1. a-SiO₂ (4.1 OH/nm²), band of the symmetric C-H stretch of CH3 bonded to C (one mode per cell) at the reacting site before the step O-H* + O-Ru(EtCp)* → (O)2Ru* + EtCpH (earlier: Ru(EtCp)(dmpd) binds at O-H and loses dmpd as Hdmpd; dmpd = 2,4-dimethylpentadienyl), cell area 1.5 nm²: r2SCAN+rVV10 (remark: one small patch, and a learned potential made the glass) mean length of the stretching bonds 1.093 Å, Cartesian force constant between the bond's two atoms (along the bond) 29.8 eV/Å²